DFT results

CH2C adsorbed on Co(0001) by r2SCAN+rVV10//rev-vdW-DF2 (remark: the same calculation in rev-vdW-DF2 missed its lab check) → formation energy referenced to gas-phase CH₄ and H₂ 2.52 eV
NH₂NH on the (0001) surface of ruthenium precovered with 5.9 oxygen atoms per nm², 1.02 nm² cell by RPBE//rev-vdW-DF2 (remark: the same calculation in rev-vdW-DF2 missed its lab check on clean surfaces) → formation energy referenced to gas-phase NH₃ and H₂ 1.25 eV, adsorption energy relative to that on the clean surface (positive = destabilized) 0.16 eV
adsorbed TiHCl₃ on the Al-terminated γ-TiAl(110) surface by rev-vdW-DF2 (remark: this method missed its lab check) → formation energy, ΔE_form, using solid Ti, HCl gas and H₂ gas as references -5.99 eV
additional O adatom on Rh(111) already carrying 7.9 O atoms/nm², 1.01 nm² cell by r2SCAN+rVV10//rev-vdW-DF2 (remark: the same calculation in rev-vdW-DF2 missed its lab check on clean surfaces; the slab's lower magnetic state isn't used) → formation energy referenced to gas-phase H₂O and H₂ 1.22 eV, adsorption energy relative to that on the clean surface (positive = destabilized) 1.05 eV
CH3CC adsorbed on Cu(111) by r2SCAN+rVV10//rev-vdW-DF2 (remark: the same calculation in rev-vdW-DF2 missed its lab check) → formation energy referenced to gas-phase CH₄ and H₂ 4.34 eV
O vacancy close to the interface between Al₂O₃ and 4H-SiC(0001), 4.8 Å into the amorphous Al2O3 from interface 1, the Si face, (0001), of 4H-SiC against Al2O3, at a site bonded to 4 Al, Fermi level at the VBM of 4H-SiC, against O2 molecules by HSE (remark: one site in one model; not checked against measurements) → E^f (q = +1) 5.18 eV, E^f (q = 0) 6.61 eV
CHCHCHCHC/NiAl(110) with mixed Al/Ni termination by r2SCAN+rVV10//rev-vdW-DF2 (remark: the same calculation in rev-vdW-DF2 missed its lab check) → formation energy referenced to gas-phase CH₄ and H₂ 6.78 eV
cyclo[C(CH)CCHCHCH] adsorbed on Pt(111) by rev-vdW-DF2 (remark: this method missed its lab check) → formation energy referenced to gas-phase CH₄ and H₂ 6.54 eV